With HSEsol, we obtain for RbSnP in No. 186 a theoretical band gap of 1.30 eV.

With HSE06, we obtain for Cd$_2$OS in No. 21 a theoretical band gap of 1.23 eV.

With HSE06, we obtain for Cs$_2$InGaCl$_6$ in No. 225 a theoretical band gap of 2.29 eV.

Calculations on Re$_3$Te$_2$Cl$_5$ in No. 82 with r²SCAN+rVV10 yield an energy of formation of -0.63 eV/atom.

With PBE, we obtain for YCoIrGa$_2$ in No. 129 an energy of formation of -0.56 eV/atom.

Calculations on thortveitite-type magnesium pyrophosphate with r2SCAN yield a density of 3.15 g/cm³, an energy above competing phases of -20 meV/atom and a cohesive energy of 5.50 eV/atom. In experiments on Mg2P2O7 (monoclinic, P21/c), the density is 3.058 g/cm³.

With HSE06, we obtain for lithium hexafluorosilicate (Li$_2$SiF$_6$) in No. 18 a theoretical least direct gap of 11.03 eV.

Calculations on Ce$_2$CdSb$_4$ in No. 115 with r2SCAN yield a largest atomic moment of 0.94 μB, a magnetisation of 0.00 T, a size of the spin polarisation at Fermi level of 0.0 % and a lead of parallel spins over the best other order of -7 meV per magnetic atom.